An As_O center in OZn (charge 0, spin 1/2, about Cs symmetry, nucleus: Zn with 3 O at 1.95 to 1.97 Å and 1 As at 2.33 Å, 2.33 Å from the atom with the most spin, mean of 2 alike) was studied in HSE (remark: the isotropic part lacks core polarization), where its ⁶⁷Zn principal hyperfine coupling constant (smallest in magnitude) equals 8.32 MHz, its ⁶⁷Zn principal hyperfine coupling constant (intermediate in magnitude) equals 9.13 MHz and its principal component of A(⁶⁷Zn) with the largest absolute value equals 22.8 MHz.